Formula; Method; Remark; Result; experiment
Ca3Ti2O7(100) covered by Pt(100); r²SCAN+rVV10; this method failed a lab check: work of separation; W_sep 1.55 J m-2; -
ZrS3(001) covered by Bi4Se3(0001); r²SCAN+rVV10; -; "shortest film–substrate distance 3.71 Å; interfacial dipole energy -0.60 eV"; -
Pm(0001) on a CaF2(111) substrate; r²SCAN+rVV10 with HSE06 band edges; "this method failed a lab check: a barrier's change between two metals on one substrate; 4f levels left out"; "n-type barrier height 1.68 eV; p-type barrier height 7.81 eV"; -
MgSiN2(010)/CaMoO4(001) heterojunction; r²SCAN+rVV10 with HSE06 band edges; -; "VBO (film relative to the substrate) 1.26 eV; CBO (film relative to the substrate) 2.03 eV"; -
PdTe2(0001) covered by Sn(110); r²SCAN+rVV10; -; "W_sep 0.82 J m-2; shortest film–substrate distance 2.90 Å; ΔΦ (film relative to the substrate) -0.35 eV"; -
F-43m CdTe(110) on F-43m InSb(110); r²SCAN+rVV10; -; VBO (film relative to the substrate) -0.65 eV; the interface of InSb with CdTe: valence band offset 0.87 eV (in size, (100) face, room temperature deposit, not ordered, abrupt interface, soft X-ray photoemission)
CuGaSe2(110)/InGaP2(100) [zincblende (110)] heterojunction; r²SCAN+rVV10 with dielectric-dependent hybrid r²SCAN band edges; not checked against measurements; "VBO (film relative to the substrate) 0.23 eV; CBO (film relative to the substrate) -0.35 eV"; -
CuCl(110)/cubic ZnS(110) heterojunction; r²SCAN+rVV10 with dielectric-dependent hybrid r²SCAN band edges; not checked against measurements; "VBO (film relative to the substrate) 0.81 eV; CBO (film relative to the substrate) -0.11 eV"; -
Si(001) covered by Ti3Ir; r²SCAN with HSE06 band edges; this method failed its lab check; "n-type barrier height 0.33 eV; p-type barrier height 0.79 eV"; -
LiCoO2(10-14) covered by VN(100); r²SCAN+rVV10; -; "shortest film–substrate distance 1.94 Å; interfacial dipole energy 0.46 eV"; -
AlN(0001) covered by NbGa3; r2SCAN; -; energy per unit interface area 1.87 J m-2; -
Mg2Sn(110) covered by trigonal La2O3(0001); r²SCAN+rVV10; -; "W_sep 0.93 J m-2; shortest film–substrate distance 1.98 Å; interfacial dipole energy -1.24 eV"; -
RbLaSe2(0001) covered by ZrGe2(021); r²SCAN+rVV10; -; "shortest film–substrate distance 3.47 Å; interfacial dipole energy 2.42 eV"; -
Si0.625Ge0.34375Sn0.03125/Si on Si(110); HSE06 with spin–orbit coupling; -; "CBO (second layer relative to the first layer) -0.026 eV; VBO (first layer relative to the second layer) 0.494 eV; computed band gap Eg of the first layer 0.655 eV; computed band gap Eg of the second layer 1.123 eV"; -
SiC(110) (F-43m) covered by Ti3Ge(110); r²SCAN+rVV10; -; "shortest film–substrate distance 2.05 Å; interfacial dipole energy -1.18 eV"; -
cubic CdSe(110) covered by KTbS2(10-14); r²SCAN+rVV10; -; "W_sep 0.52 J m-2; shortest film–substrate distance 2.60 Å; interfacial dipole energy -1.14 eV"; -
Al(111)/C49-structured ZrSi2(111) interface; r²SCAN+rVV10; -; "W_sep 1.93 J m-2; interfacial work of adhesion (bounded above by 2γ of the metal) 1.93 J m-2; Young contact angle θY 29 °; equilibrium interface separation deq 1.83 Å"; -
amorphous La0.8Al0.2O1.5 on InGaAs2; r²SCAN with hybrid band edges; "a learned potential made the glass; this method failed its lab check"; "conduction band offset (insulator relative to the semiconductor) 2.986 eV; valence band offset (hole barrier) 1.981 eV"; -
Lu2Sn2O7(110) covered by LaH2(110); r²SCAN+rVV10; -; "shortest film–substrate distance 2.17 Å; interfacial dipole energy -1.60 eV"; -
Im-3m Mo(110) on F-43m ErAuSn(110); r²SCAN+rVV10 with HSE06 band edges; "this method failed a lab check: a barrier's change between two metals on one substrate; 4f levels left out"; "n-type barrier height 0.11 eV; p-type barrier height -0.09 eV"; -
cubic ZrO2(110) covered by AlInP2(100) [zincblende (110)]; r²SCAN+rVV10; -; "W_sep 1.29 J m-2; shortest film–substrate distance 1.72 Å; interfacial dipole energy 2.64 eV"; -
AlN(000-1) covered by TiC; r²SCAN with HSE06 band edges; this method failed its lab check; "n-type barrier height 0.29 eV; p-type barrier height 5.32 eV"; -
ZnTiO3(10-14) covered by Nb3Au(110); r²SCAN+rVV10; -; "shortest film–substrate distance 2.12 Å; interfacial dipole energy -0.13 eV"; -
3C-SiC(110) covered by HfAl3; r²SCAN with HSE06 band edges; this method failed its lab check; "n-type barrier height 0.57 eV; p-type barrier height 1.65 eV"; -